Simulation summary

r2SCAN+rVV10 run on (Zn, W)-codoped t-ZrO2 (P42/nmc) with dopants on 6.25% and 6.25% of cation sites, respectively, σ = 0, single SQS configuration, Zr28Zn2W2O64 (remark: not checked against measurements) finished: calculated band gap (counting any defect levels) = 3.2 eV
HSE06 on r2SCAN+rVV10 geometries run on antipolar orthorhombic (Pbca) ZrO2 with Sc on 12.5% of the cation sites and compensating vacancies on 3.12% of the O sites, clamped to the polar phase's (001) plane at -2% biaxial strain, in its own lowest orientation, one quasi-random Zr28Sc4O62 cell (remark: not checked against measurements) finished: calculated band gap (counting any defect levels) = 5.2 eV